First-principles data

OFR2 predicts that cubic dititanium carbide has a density of states within about 0.4 eV of the Fermi level of 0.537 states/eV per atom.